First-principles data

[r2SCAN ΔSCF on r2SCAN+rVV10 geometries] α-cristobalite SiO2(101) with 4.9 OCH3 per nm², C atom (in C6H6N; bonded to 2 C and N) of reacted aniline (split into C7H9N (with CH3 from the slab, with no bond to the surface) and H (on O)), coverage 0.61 per nm² (remark: not checked against measurements; other products may be lower): C 1s core-electron binding energy shift (ΔCEBE) relative to C bonded to N and 2 C in an isolated aniline molecule = -1.02 eV, initial-state part of the C 1s shift (relative to C bonded to N and 2 C in gaseous aniline) = -0.25 eV, final-state (screening) part of the C 1s shift (relative to C bonded to N and 2 C in gaseous aniline) = -0.77 eV
[r2SCAN ΔSCF] Ga2O3 (amorphous), Ga atom (neighbours O at 1.81, 1.82 and 1.83 Å; H at 1.68 Å; nearest metal Ga at 2.96 Å; 1.68 Å from the defect) at an O vacancy holding one H (charge +1; as H on metal; the missing O was bonded to 3 Ga; nearest metals Ga at 1.9 Å, Ga at 1.9 Å, Ga at 2.2 Å, Ga at 3.2 Å and Ga at 3.4 Å) (remark: not checked against measurements; a learned potential made the glass; without the cell's charged background, about 0.2 eV higher per unit of positive charge): core-electron binding energy shift ΔCEBE of Ga 2p from the Ga mean in the defect-free film = 0.18 eV
[r²SCAN] rutile titanium dioxide [P42/mnm], Ag_Ti center, q = +1 (remark: metastable, as the same atoms form a lower defect): O Bader charge (mean of 6 atoms, 2.0 Å from defect centre) = -0.98 e, Ti Bader charge (mean of 2 atoms, 3.0 Å from defect centre) = 2.35 e, O Bader charge (mean of 4 atoms, 3.5 Å from defect centre) = -1.16 e, O Bader charge (mean of 3 atoms, 3.6 Å from defect centre) = -1.16 e, O Bader charge (mean of 2 atoms, 4.1 Å from defect centre) = -1.17 e
[optB88-vdW//rev-vdW-DF2] AlClF2(a) → AlClF(a) + F(a) on the Al-terminated (100) face of NiAl (remark: this method puts whole depositions too far uphill): reaction energy with each species adsorbed separately = 0.09 eV
[r2SCAN on HSE06 geometries] monoclinic hafnium oxide [P21/c], Lu_Hf–Lu_Hf center, charge -1, spin 1/2, about C1 symmetry, nucleus: O with 2 Hf at 2.01 to 2.03 Å and 1 Lu at 2.25 Å, 2.79 Å from the atom with the most spin (remark: this charge is never the stable one): quadrupolar coupling constant χ of oxygen-17 = 1.16 MHz, net unpaired spin inside the atomic Voronoi polyhedron = 0.037 electrons
[r²SCAN] amorphous In-Zn-O with In:Zn = 2:1, In atom (bonded to 5 O; 3.63 Å from the defect) at an O vacancy (charge +2; the missing O was bonded to 4 In and 1 Zn; nearest metals In at 2.3 Å, In at 2.3 Å, Zn at 2.4 Å, In at 2.4 Å and In at 2.5 Å) (remark: not checked against measurements; a learned potential made the glass; without the cell's charged background, about 0.2 eV higher per unit of positive charge; with the core hole its sign may differ): In 1s binding energy shift in the initial-state approximation, relative to the In mean in the pristine film = -0.04 eV, defect-induced initial-state shift in the In 1s binding energy of the same atom = 0.03 eV
[LAK on r2SCAN geometries] low-density amorphous InGaZnO4 (5.24 g/cm³), O atom (bonded to 2 In and 2 Zn; 2.70 Å from the defect) at an O vacancy with one H 3.9 Å away (charge -1; as H on metal; the missing O was bonded to 2 In and 1 Ga; the metals nearest to the vacant site are In at 1.6 Å, In at 2.0 Å, In at 2.9 Å, In at 3.5 Å and Ga at 3.5 Å) (remark: such values missed their lab check; a learned potential made the glass; metals trap two of the electrons, and in HSE06 such forms are almost never as stable as charge +1): ¹⁷O C_Q = -2.15 MHz
[r²SCAN] 4H-silicon carbide [P63mc], B_C–B_Si center, 4H polytype, charge 0, Cs symmetry, local vibrational mode: the 2nd highest of 2, mostly of atoms other than the defect's B and B, in a phonon gap (remark: its lab check passed, but had no case like this): harmonic vibrational frequency = 669 cm⁻¹, ω_harm (¹¹B → ¹⁰B at both defect B atoms) = 671 cm⁻¹
[RPBE on r2SCAN geometries] molybdenum disulfide, lattice S atom given an initial recoil energy, 2H stacking, PKA with 3 bonded Mo, 150-atom cell, 0 K, lattice from r2SCAN+rVV10, launched along [-1 0.24 0.76 0.03] (38° from a bonded neighbour), path 0.9 Å from the S atom 3.0 Å in front, one trajectory with 18.8 eV recoil energy (remark: not checked against measurements): excess energy of the relaxed damaged cell over the undamaged cell = 5.84 eV
[rev-vdW-DF2] monolayer GaSe-type AlSe on a polar monolayer of CuInP2Se6, √3×√3 on 1×1 cells, rotated by 30°, the polar layer strained to fit, the polar layer's dipole away from GaSe-type AlSe, which lies on its side without the Cu (remark: not checked against measurements): step in the planar-averaged electrostatic potential, upper vacuum minus lower = -0.254 V
[r2SCAN+rVV10//rev-vdW-DF2] C2H5 adsorbed on the Rh(111) surface with 1.9 preadsorbed acetylacetonate ligands per nm², 1.57 nm² cell, acac: acetylacetonate (remark: the same calculation in rev-vdW-DF2 missed its lab check on clean surfaces; the slab's lower magnetic state isn't used): formation energy with CH4(g) and H2(g) as reference states = 0.90 eV
[HISS + one-dimensional multiphonon theory with HSE06 coupling] wurtzite gallium nitride [P63mc], As_N–F_N center, total magnetization (μB): 0 for q = +2, 1 for q = +1, metastable minimum for q = +2 (remark: one charge is never the lowest (negative U); one vibration describes it poorly; from an extrapolated curve; near or past the s-wave limit, so it only shows fast capture; such values missed their lab check badly, and real capture can be far faster): direct multiphonon electron capture cross-section at 300 K, charge state +2 = 2e-12 cm²
[rev-vdW-DF2] a 2-atom Mg cluster on Si(100)-(2×1), with one H on each dimer atom, lowest form found, unreacted with the surface (remark: the same calculation in r2SCAN+rVV10 missed its lab check): formation energy per atom relative to the bulk metal = 1.03 eV, binding energy per atom relative to free atoms (positive = bound) = 0.35 eV
[r2SCAN+rVV10] SnF4(001) facet, reaction Sn* + 4 F* + 4 SiI4(g) → Sn vacancy + SnI4(g) + 4 SiFI3(g) at a top Sn atom (originally bonded to 6 F), 1.65 nm^2 surface supercell (remark: this method missed its lab check on which materials etch): ΔE_overall per atom removed = -0.25 eV
[rev-vdW-DF2] CH3(ads) on Ru(10-15) at a preadsorbed DMBD coverage of 1.2 nm⁻², 1.69 nm² cell, dmbd: 2,3-dimethylbutadiene (remark: this method missed its lab check on clean surfaces): ΔE_ads (negative for stable adsorption) = -2.64 eV
[PBEsol] CuBiP2Se6 monolayer with the CuInP2S6 prototype structure, upward-pointing dipole, relaxed from a polar starting structure (remark: the same calculation in r2SCAN+rVV10 missed its lab check; another form is lower than the polar one): mobile-cation height above the midplane = 1.246 Å